First-principles data

- gaseous Pt(CO)3(py), name: tricarbonyl(pyridine)platinum: ωB97M-V//ωB97X-D3(BJ) E(cation//cation) − E(cation//neutral) -1.18 eV
- inward diffusion of H at the Si-terminated ZrSi2(021) surface, axes c < a < b, the most weakly bound atom of an adsorbed layer of 9.8 H atoms/nm² (6 per cell), with the others left on the surface, from its most stable site on the surface to that up to 2.58 Å deep, no tunneling: RPBE + harmonic transition-state theory on rescaled rev-vdW-DF2 geometries and vibrations (remark: not checked against measurements) lg(k/s⁻¹) at 200 °C 0.9, lg(k/s⁻¹) at 300 °C 3.0, lg(k/s⁻¹) at 400 °C 4.5
- tetragonal germanium oxide, Ge-site Sc, charge 0, spin 1/2, about Cs symmetry, nucleus: Ge with 6 O at 1.83 to 1.97 Å, 1.97 Å from the atom with the most spin: r²SCAN on HSE06 geometries (remark: the isotropic part lacks core polarization) isotropic component of the germanium-73 hyperfine tensor 6.25 MHz, ⁷³Ge anisotropic hf coupling A_aniso (A∥ = A_iso + 2A_aniso) 0.16 MHz
- the reaction Ru(C6H6)(chd)* → Ru(cyclo[CCHCHCHCHCH])(chd)* + H* on Ru(10-15) precovered with 5.9 CO per nm², 1.69 nm² cell, chd: 1,3-cyclohexadiene: r²SCAN+rVV10//rev-vdW-DF2 (remark: the same calculation in rev-vdW-DF2 missed its lab check on clean surfaces' barriers; any barrier to entering the layer is left out) transition-state energy relative to the gas-phase reactant -3.93 eV
- amorphous In-Ga mixed oxide with a molar In-to-Ga ratio of 2:1, O atom (bonded to 4 In; 3.36 Å from the defect) at interstitial H (charge +1; as a hydroxyl; nearest metals Ga at 2.4 Å, In at 2.6 Å, Ga at 2.7 Å, In at 2.7 Å and Ga at 2.8 Å): LAK on r²SCAN geometries (remark: such values missed their lab check; a learned potential made the glass) ¹⁷O quadrupole coupling C_Q (eQV_zz/h) 1.64 MHz
- wurtzite aluminium nitride, complex formed by Al-site Hf and Al-site Hf, charge 0, spin 1, about Cs symmetry, nucleus: Al with 4 N at 1.88 to 1.91 Å, 3.04 Å from the atom with the most spin: PBEsol on HSE06 geometries (remark: the ground state is unsure) quadrupole coupling constant C_Q(²⁷Al) 2.89 MHz, N↑ − N↓ in the atom's Voronoi cell 0.085 electrons
- Si-doped InAlP2 (P-4m2, 3.12% of In sites substituted, 3.4×10²⁰ cm⁻³), ordered alloy supercell, periodic charge-neutral doping, pristine r2SCAN lattice constants, SOC not included: LAK on r²SCAN geometries (remark: not checked against measurements; the sampled k-points may miss some valleys) ε_F − ε_c 0.143 eV
- Al3Sc (scandium trialuminide) (Pm-3m), complex formed by a vacant Sc site and interstitial H, in a hole beside the vacant site: r2SCAN (remark: not checked against measurements) ΔE_f relative to the most stable H site (Al-rich limit set by E_f = 0 for a native defect) 0.00 eV, ΔE_f relative to the most stable H site (Sc-rich limit set by E_f = 0 for a native defect) 2.46 eV, ΔE_f relative to the most stable H site (midpoint chemical potentials) 1.16 eV
- bare (0001)-oriented cobalt surface, ordered monolayer of the alcohol C18H38O (R-OH → RO* + ½ H2, R = octadecyl), coverage 4.76 molecules nm⁻², 1 per surface cell: optB88-vdW on rev-vdW-DF2 geometries (remark: not checked against measurements; noisy by about 0.05 eV) work function of the unfunctionalized surface 5.25 eV
- the first transition state in the aqueous cleavage of the Si-C bond of SiH-CH2 at a corner of the cage Si4(CH2)6, whose other corners bear H (a cluster model of SiC) by F⁻, 3 further explicit waters, etchant at 1 mol/L, associative path; at this point: Si-F forms: ωB97M-V/SMD//B3LYP-D4 Wiberg bond index of the Si–C bond to the leaving group 0.72, IAO-derived charge of the silicon center 1.26 e, leaving C atom charge (IAO) -1.09 e, Wiberg bond order of the Si–F bond being formed 0.20
- reaction Ni(acac)2(g) + 8 H2O2(g) → Ni(s) + 10 CO2(g) + 15 H2(g), acac: acetylacetonate: r²SCAN+rVV10//rev-vdW-DF2 (remark: this method missed its lab check, putting depositions too far uphill) ZPE-uncorrected reaction energy (electronic energies only) -18.21 eV, reaction free energy ΔG(T = 200 °C, p_i = 1 bar for each gas) -30.29 eV, reaction free energy ΔG(T = 300 °C, p_i = 1 bar for each gas) -32.19 eV, reaction free energy ΔG(T = 400 °C, p_i = 1 bar for each gas) -34.11 eV
- hydroxylated bixbyite Y2O3(111) with 3.1×10¹⁴ cm⁻² bridging OH groups, reaction O-H* + AlMe3 → O-AlMe2* + CH4 (first ligand exchange), slab model with a 1.94 nm² lateral cell: transition-state theory on r²SCAN+rVV10 (remark: this method missed its lab check on barriers; a lower path may exist) log10(k/s⁻¹) from the adsorbed state at 100 °C -4.8, log10(k/s⁻¹) from the adsorbed state at 200 °C -1.1, log10(k/s⁻¹) from the adsorbed state at 300 °C 1.3, log10(k/s⁻¹) from the adsorbed state at 400 °C 3.0